Computed values

| crystal | symmetry | system | functional | workfunction [eV] | experiment |
|---|---|---|---|---|---|
| VNiGe | P21/m | (010) surface, 8.1 Å film | r2SCAN meta-GGA | 4.66 | - |
| La2NTe(001) surface | P4/nmm | thickness t = 9.3 Å | rMS-RPBEl | 1.44 | - |
| Ge5Si3C2(010) surface | Imm2 | thickness t = 7.3 Å | r2SCAN+SOC | 4.75 | - |
| VCr | - | (010)-oriented film, roughly 10 Å in thickness, a {110} face of the cubic parent, outermost chromium substituted with iron | DFT (PBEsol) | 4.71 | - |
| WMoAl2(110) surface | P4mm | thickness t = 9.1 Å | DFT-LDA | 4.70 | - |
| ZrNi2Si2(100) surface | P4/nmm | thickness t = 5.7 Å | DFT (PBEsol) | 4.58 | - |
| Sc4TiIr5 | P4/mmm | (101) surface, 12.2 Å film | HSE06 hybrid DFT | 3.42 | - |
| rutile VO2(100) surface | - | thickness t = 9.1 Å | r2SCAN meta-GGA | 5.97 | VO2 (P21/c): work function 4.81 eV |
| Hf3Pd2NiGaAl2(010) surface | Amm2 | thickness t = 12.2 Å | HSE06 hybrid DFT | 4.12 | - |
| Ta2Mo3 | R-3m | (0001) surface, 13.9 Å film | r2SCAN+SOC | 3.78 | - |
| SrAgGe3(100) surface | I4mm | thickness t = 9.1 Å | DFT (PBEsol) | 3.77 | - |
| Rh3Pt7 | - | (100)-oriented film, ~14 Å slab cut parallel to the {110} planes of the cubic parent structure | r2SCAN meta-GGA | 4.87 | - |